Computed values

[r2SCAN+rVV10] bare TiN (100) substrate, Si atom (in SiH3; bonded to 3 H, and to 2 Ti of the surface) of the adsorbed product of the step Si2H6 → SiH3* + SiH3*, adsorbed at an areal density of 0.86/nm² (remark: the product may have lower forms): shortest Si–H bond = 1.50 Å, largest bonded Si–H distance = 1.56 Å, length of the shortest bond from silicon to surface titanium = 2.65 Å, maximum bond length r_max(Si–Ti_surf) = 3.04 Å, height above the topmost non-hydrogen atom of the adsorbate-free surface = 2.4 Å